Computed values

formula; symmetry; system; functional; result
monoclinic AuAlC2N4(010) surface; #12; t_film = 6.3 Å; DFT-PBEsol; electron affinity (EA) 2.50 eV
Ti2InC MAX phase; -; Mg incorporated on the In sublattice, 1/8 substitution; DFT-r2SCAN; DOS within ~0.4 eV of EF 0.383 states/eV per atom